First-principles data

With harmonic transition-state theory on RPBE//rev-vdW-DF2, we obtain for the reaction O2* → 2 O* on Ru(0001) precovered with 1.9 (EtCp) per nm² (1.59 nm² cell) (remark: no saddle, as the path falls straight to the products) a 300 °C reverse rate constant per site at unit coverages, log10(k/s⁻¹) of -12.4.

Calculations on the elementary step MoOF3* + * → MoOF2* + F* on Mo(111) with harmonic transition-state theory on rev-vdW-DF2 (remark: this method missed its lab check on barriers; no saddle was found on the path) yield a 300 °C reverse rate constant per site at unit coverages, log10(k/s⁻¹) of 8.1.

Calculations on the reaction cyclo[CH(SiI3)CHCHCHCH]* → cyclo[CH(SiI2)CHCHCHCH]* + I* on Si-terminated hexagonal MoSi2(10-11) with harmonic transition-state theory on optB88-vdW//rev-vdW-DF2 (remark: the same calculation in rev-vdW-DF2 missed its lab check on barriers; the surface itself rearranges) yield a 300 °C reverse rate constant per site at unit coverages, log10(k/s⁻¹) of -0.6.

With harmonic transition-state theory on RPBE//rev-vdW-DF2, we obtain for the elementary step Mo(PF3)6* + * → Mo(PF3)5* + PF3* on Si-terminated Mo3Si(110) (remark: a ligand is bound by another atom than usual) a 300 °C reverse rate constant per site at unit coverages, log10(k/s⁻¹) of 5.1.

With harmonic transition-state theory on RPBE//rev-vdW-DF2, we obtain for the reaction SiCl3F* → SiCl2F* + Cl* on Si-terminated NiSi2(111) a 300 °C reverse rate constant per site at unit coverages, log10(k/s⁻¹) of -3.3 and a log10 of the fraction of gas-phase collisions with the surface that lead to reaction at 300 °C of -15.1.

Calculations on H abstraction from AlH(N(CH3)3)* by the Co(0001) surface giving Al(N(CH3)3)* + H* with harmonic transition-state theory on RPBE//rev-vdW-DF2 yield a 300 °C reverse rate constant per site at unit coverages, log10(k/s⁻¹) of 11.2.

With harmonic transition-state theory on optB88-vdW//rev-vdW-DF2, we obtain for the reaction SiH2* → SiH* + H* on Ir(111) (remark: the same calculation in rev-vdW-DF2 missed its lab check on barriers; no saddle was found on the path) a 300 °C reverse rate constant per site at unit coverages, log10(k/s⁻¹) of 6.0.

Calculations on surface decomposition of SiHBr3* to SiHBr2* + Br* on the Si termination of tetragonal-phase WSi2(112) with harmonic transition-state theory on RPBE//rev-vdW-DF2 yield a 300 °C reverse rate constant per site at unit coverages, log10(k/s⁻¹) of -4.8 and a log10 of the fraction of gas-phase collisions with the surface that lead to reaction at 300 °C of -11.2.

With harmonic transition-state theory on r²SCAN+rVV10//rev-vdW-DF2, we obtain for the reaction RhCp(CO)2* → Rh(CO)2* + (Cp)* on Rh(211) (remark: the same calculation in rev-vdW-DF2 missed its lab check on barriers; it probably has a faster way to split; no saddle was found on the path; the slab's lower magnetic state isn't used) a 300 °C reverse rate constant per site at unit coverages, log10(k/s⁻¹) of 9.4 and a log10 of the fraction of gas-phase collisions with the surface that lead to reaction at 300 °C of 0.0.

With harmonic transition-state theory on RPBE//rev-vdW-DF2, we obtain for the reaction Al(CH2CHCH2)(C2H5)2* → Al(C2H5)2* + CH2CHCH2* on Al/Co-terminated CoAl(110) (remark: the saddle has no imaginary mode on a rigid slab) a 300 °C reverse rate constant per site at unit coverages, log10(k/s⁻¹) of 11.0 and a log10 of the fraction of gas-phase collisions with the surface that lead to reaction at 300 °C of 0.0.

Calculations on SiHI3* → SiHI2* + I* on the Ni/Si-terminated NiSi(010) surface (lattice parameters b < a < c) with harmonic transition-state theory on RPBE//rev-vdW-DF2 (remark: a bond is so stretched that an adsorbate may be little more than its pieces; a reactant or product has no intact minimum) yield a 300 °C reverse rate constant per site at unit coverages, log10(k/s⁻¹) of 10.8.

Calculations on the reaction of adsorbed Al(C2H5)3Br with adsorbed TiBr3 to give adsorbed Al(C2H5)2Br and adsorbed Ti(C2H5)Br3 on Al-terminated γ-TiAl(110) with harmonic transition-state theory on RPBE//rev-vdW-DF2 yield a 300 °C reverse rate constant per site at unit coverages, log10(k/s⁻¹) of 5.0.

Calculations on the reaction Ti(N(CH3)2)2Cl2* + Al(CH3)2* → Ti(N(CH3)2)2Cl* + Al(CH3)2Cl* on Al-terminated Al3Ti(110) with harmonic transition-state theory on rev-vdW-DF2 (remark: this method missed its lab check on barriers; an adsorbate has partly split; further bonds break past the saddle) yield a 300 °C reverse rate constant per site at unit coverages, log10(k/s⁻¹) of 6.8.

Calculations on scission of surface-bound CNH into surface-bound NH and a carbon adatom on the Al/Sc termination of Al3Sc(111) with harmonic transition-state theory on r²SCAN+rVV10//rev-vdW-DF2 (remark: the same calculation in rev-vdW-DF2 missed its lab check on barriers; an adsorbed atom has sunk below the surface) yield a 300 °C reverse rate constant per site at unit coverages, log10(k/s⁻¹) of -5.5.

With harmonic transition-state theory on rev-vdW-DF2, we obtain for the reaction SiCl2SiCl3* → SiCl3* + SiCl2* on Co/Si-terminated CoSi(100) (remark: this method missed its lab check on barriers; the saddle has no imaginary mode on a rigid slab; the barrier may be far too high, as the path may not begin at the reactant's lowest pose) a 300 °C reverse rate constant per site at unit coverages, log10(k/s⁻¹) of 6.3.

With harmonic transition-state theory on r²SCAN+rVV10//rev-vdW-DF2, we obtain for *Mo(NH3)F3 → *MoF3 + *NH3 on β-Mo2N(001) (Mo/N-terminated) (remark: the same calculation in rev-vdW-DF2 missed its lab check on barriers; the program warned about an electronic state; may include the slab's own magnetism) a 300 °C reverse rate constant per site at unit coverages, log10(k/s⁻¹) of 6.2.